zirconium titanate in Pmmm, orthorhombic, uniaxial strain ∥ [010]: -2.4% by r2SCAN (remark: doubtful) → average electron effective mass 0.96 m_0